DFT results

| compound | symmetry | functional | remark | result |
|---|---|---|---|---|
| CuGaI3Cl | P1 | r2SCAN+rVV10 | - | electron DOS effective mass 1.1 mₑ; N_c at 300 K 3e+19 cm⁻³; E_CB2 − E_CB1 1.43 eV; m_h 2.9 mₑ; m_dh* 4.9 mₑ; valence band effective density of states N_v at 300 K 2.7e+20 cm⁻³ |
| SrPr2Sc2O7 | I4/mmm | DFT (r2SCAN) | 4f levels left out | dE_g/dP 6.4 meV/GPa; computed ∂E_g/∂(ln V) -0.96 eV; computed dE_g^dir/d ln V 0.47 eV; bulk modulus (K) 151 GPa |
| Ru2GeSb | Pmc21 | DFT (r2SCAN) | - | number of 4d electrons per ruthenium atom in filled states 7.5; centroid of the occupied Ru 4d PDOS (E_F = 0) -2.34 eV; number of 4s electrons per germanium atom in filled states 1.4; centroid of the occupied Ge 4s PDOS (E_F = 0) -8.92 eV; number of 4p electrons per germanium atom in filled states 2.6; centroid of the occupied Ge 4p PDOS (E_F = 0) -3.63 eV |
| cubic MgVO₂ | Fd-3m | r2SCAN+U | - | formation energy relative to the convex hull 3 meV per atom; crystallographic density D_x 4.60 g/cm^3 |